DFT results

r2SCAN ΔSCF on r2SCAN+rVV10 geometries gives a Zr atom (bonded to 4 N, and to 2 O of the surface) of intact adsorbed Zr(NMe2)4 on bare monoclinic ZrO2(-111) (coverage 0.75 per nm²) (remark: not checked against measurements; at best metastable, as a reacted form is lower; less sure for a transition metal in a compound) a CLS of Zr 3d5/2 relative to Zr coordinated to 4 N in Zr(NMe2)4 vapour of 0.43 eV, an initial-state part of the Zr 3d5/2 shift (relative to Zr bonded to 4 N in gaseous Zr(NMe2)4) of 1.33 eV and a final-state (screening) part of the Zr 3d5/2 shift (relative to Zr bonded to 4 N in gaseous Zr(NMe2)4) of -0.90 eV.